Simulation summary

Formula  Symmetry  Case  Functional  Remark  Result
polar orthorhombic (Pca21) ZrO2 with La on 6.25% of the cation sites and compensating vacancies on 1.56% of the O sites  -  (001)-oriented film, ε = -2% (biaxial), one Zr30La2O63 special quasirandom structure, monodomain, x1 along the long cell axis, x3 along P referenced to fluorite  r2SCAN+rVV10  not checked against measurements  C11 395 GPa; C22 340 GPa; C33 380 GPa; C23 141 GPa; C13 134 GPa; C12 167 GPa
gas-phase reaction Si(CH3)3(OCH3) + cyclo[NHSiH2NHSiH2] → Si(CH3)3(NHSiH2NHSiH2OCH3)  -  second reactant: a molecular model of a silazane ring of two Si; surface modeled: silicon nitride  transition-state theory with Eckart tunneling on ωB97M-V//ωB97X-D3(BJ)  not checked against measurements; a structure keeps a stray imaginary mode  common logarithm of the high-pressure limiting rate coefficient in cm³ molecule⁻¹ s⁻¹ at 100 °C -24.1; common logarithm of the high-pressure limiting rate coefficient in cm³ molecule⁻¹ s⁻¹ at 200 °C -22.6; common logarithm of the high-pressure limiting rate coefficient in cm³ molecule⁻¹ s⁻¹ at 300 °C -21.6; common logarithm of the high-pressure limiting rate coefficient in cm³ molecule⁻¹ s⁻¹ at 400 °C -20.9
gas-phase dissociative ionization e⁻ + Ti(NH2)2(NMe2)2 → Ti(NH2)(NMe2)2⁺ + NH2 + 2 e⁻  -  -  B2GP-PLYP-D3(BJ)//ωB97X-D3(BJ)  not checked against measurements  thermochemical onset at 0 K 9.48 eV
the reaction hfac* + CH3CH2OH* → Hhfac* + CH3CH2O* on Ir(111)  -  Hhfac: hexafluoroacetylacetone (enol), hfac: hexafluoroacetylacetonate  harmonic transition-state theory on RPBE//rev-vdW-DF2  -  log10(k_rev/s⁻¹) at 300 °C, per site at unit coverages 13.1
w-AlN:Sc with Sc at 16.7% of cation sites  -  (0001) thin film under +3% biaxial strain, one quasirandom Al40Sc8N48 supercell  LDA  not checked against measurements  c-axis longitudinal speed of sound under open-circuit conditions 8.99 km/s
the reaction CH3CH2I* → C2H5* + I* on Mo(110)  -  -  rev-vdW-DF2  -  length of the breaking C-I bond in the transition state 2.69 Å; rigid-slab imaginary frequency at the first-order saddle point, given as a positive number 194 1/cm; transition-state net Bader charge of the adsorbate -0.35 e; zero-point energy correction to the forward activation energy -0.06 eV
F-for-O substitution in amorphous Ga-Zn oxide with 2 Ga to every 1 Zn  -  3-fold O site, pre-defect bonds to Ga of 1.85/1.90/1.90 Å  HSE06 (relaxed in HSE06)  a learned potential made the glass; not checked against measurements; one site in one model  charge-state transition level (−/+) under the CBM -0.06 eV
amorphous InGaZnO4  -  O atom (bonded to 3 Ga; 3.33 Å from the defect) at an O vacancy (charge +2; the missing O was bonded to 2 In and 1 Zn; nearest metals Zn at 2.0 Å, In at 2.1 Å, In at 2.3 Å, Zn at 2.7 Å and Zn at 3.1 Å)  r2SCAN  not checked against measurements; a learned potential made the glass; without the cell's charged background, about 0.2 eV higher per unit of positive charge; with the core hole its sign may differ  initial-state O 1s binding energy relative to the average for oxygen in the defect-free film 0.05 eV; change in the atom's initial-state O 1s binding energy on introducing the defect -0.40 eV
NiAl  Pm-3m  Ru-on-Ni substitution (Ru_Ni)  r2SCAN  -  q_Bader(Ru) -3.16 e; Ru site moment, m(Ru) 0.0 μ_B; trace of the relaxation volume tensor 3.7 Å^3; nearest Ru–Al separation 2.51 Å; nearest Ru–Ni separation 2.86 Å
otherwise H-covered Si(001)-2×1  -  band of the antisymmetric Si-H stretch of SiH3 bonded to Ge (2 modes per cell) at the reacting site after the step SiH4(g) → SiH3* + H* (at the two atoms of one dimer (bare Ge and bare Ge)), 2.4 nm² cell  rev-vdW-DF2  the product may have lower forms  average length of the stretching bonds 1.496 Å
Al2O3/Ge(001)  -  O atom (bonded to 3 Al at 1.77 to 1.83 Å; 2.3 Å into the amorphous Al2O3 from the interface) in a stack  HSE06 ΔSCF  atoms' shifts narrowly missed their lab check; one small model of the interface  O 1s XPS peak shift towards higher binding energy from the average position inside the amorphous Al2O3 -0.25 eV
Mg2Hg  Pnma  relaxed using the r2SCAN functional, b the shortest axis and c the longest  r2SCAN with spin–orbit coupling + Boltzmann transport with a constant mean free path  not checked against measurements  transverse Lorentz-force magnetoresistance Δρ/ρ (mean over three axes, B × MFP = 100 T nm) 4.7 %; transverse Lorentz-force magnetoresistance Δρ/ρ (mean over three axes, B × MFP = 1000 T nm) 96 %; ordinary (orbital) longitudinal magnetoresistance averaged over three axes at a field–mean-free-path product of 100 T nm 2.0 %; ordinary (orbital) longitudinal magnetoresistance averaged over three axes at a field–mean-free-path product of 1000 T nm 28 %